DFT results

Crystal & System & Method & Remark & Quadrupole coupling C_Q of ¹⁷O [MHz] & Field-gradient asymmetry η \\
\hline
a-InGaZnO₄ (cooling rate 3 K/ps) & O atom (bonded to 1 In, 1 Ga and 1 Zn; 2.37 Å from the defect) at interstitial H (charge +1; as a hydroxyl; nearest metals Zn at 2.5 Å, Zn at 2.6 Å, In at 2.7 Å, Zn at 2.9 Å and Zn at 3.0 Å) & r2SCAN meta-GGA & such values missed their lab check; a learned potential made the glass & 3.92 & 0.41 \\